ordered CrTeI$_{0.5}$Cl$_{0.5}$ (space group Pmm2)
functional: r2SCAN+rVV10
average net Bader charge per Cr atom: 1.14 e
average net Bader charge per Te atom: -0.58 e
average net Bader charge per I atom: -0.44 e
average net Bader charge per Cl atom: -0.67 e

Hf$_{3}$C$_{2}$Sb (space group P6$_{3}$/mmc)
functional: r²SCAN
remark: metallic, and in good metals electrons carry most of the heat
ratio of bulk to shear moduli (K/G): 1.87
longitudinal elastic wave velocity (v$_{l}$): 4.98 km s⁻¹
transverse acoustic velocity: 2.78 km s⁻¹
average sound velocity: 3.10 km s⁻¹
Debye temperature (Θ$_{D}$): 368 K
minimum phonon thermal conductivity: 0.94 W m⁻¹ K⁻¹

W$_{2}$MoSe$_{6}$ (space group P3m1)
functional: HSE
calculated direct gap E$_{g}$^dir: 1.65 eV
calculated fundamental gap including spin–orbit effects: 1.37 eV
calculated spin-orbit-corrected direct band-gap energy: 1.37 eV

Ca$_{3}$Au$_{4}$Al$_{4}$ (space group Immm)
functional: r²SCAN
11 component of the elastic stiffness tensor in Voigt notation: 139 GPa
12 component of the elastic stiffness tensor in Voigt notation: 73.0 GPa
13 component of the elastic stiffness tensor in Voigt notation: 45.1 GPa
22 component of the elastic stiffness tensor in Voigt notation: 116 GPa
23 component of the elastic stiffness tensor in Voigt notation: 50.7 GPa
33 component of the elastic stiffness tensor in Voigt notation: 148 GPa

ZnGa$_{5}$Bi (space group P4/mmm)
functional: r²SCAN
calculated electronic band gap: 0.0 eV

PuTaO6 (space group C2/m)
functional: r²SCAN
hole eff. mass (b direction): 1.9 m_0
hole effective mass m$_{h}$* at 14° to the [10−1] axis: 2.4 m_0
hole effective mass m$_{h}$* at 21° from the (100) normal: 17 m_0

IrPt$_{2}$Cu (space group R-3m)
functional: r²SCAN
optical reflectivity R at 450 nm: 70 %
optical reflectivity R at 550 nm: 71 %
optical reflectivity R at 633 nm: 74 %
optical reflectivity R at 650 nm: 75 %

Rh4AuZnGa2 (space group P4/mmm)
functional: r²SCAN
mean ε2 over 800–2500 nm (interband only, no Drude term): 28

CoRhPt (space group I4mm)
functional: r²SCAN
optical reflectivity R at 450 nm: 69 %
optical reflectivity R at 550 nm: 72 %
optical reflectivity R at 633 nm: 76 %
optical reflectivity R at 650 nm: 76 %

Sr2Ga3Sn (space group Fmmm)
functional: r²SCAN
ε$_{2}$ at 0.5 eV excluding the intraband (Drude) term: 42
ε$_{2}$ at 0.75 eV excluding the intraband (Drude) term: 10
ε$_{2}$ at 1 eV excluding the intraband (Drude) term: 12
ε$_{2}$ at 1.25 eV excluding the intraband (Drude) term: 12
ε$_{2}$ at 1.5 eV excluding the intraband (Drude) term: 11
ε$_{2}$ at 2 eV excluding the intraband (Drude) term: 25

Ho$_{8}$Rh$_{5}$C$_{12}$ (space group C2/m)
functional: r²SCAN
11 component of the elastic stiffness tensor in Voigt notation: 264 GPa
12 component of the elastic stiffness tensor in Voigt notation: 62.1 GPa
13 component of the elastic stiffness tensor in Voigt notation: 114 GPa
22 component of the elastic stiffness tensor in Voigt notation: 192 GPa
23 component of the elastic stiffness tensor in Voigt notation: 65.5 GPa
33 component of the elastic stiffness tensor in Voigt notation: 213 GPa

SrCu$_{5}$In$_{2}$ (space group Immm)
functional: r²SCAN
lightness in the CIE L*a*b* color space: 89
CIE 1976 a* coordinate: 0.00
yellowness (b*): 13
C* value in CIELAB color space: 13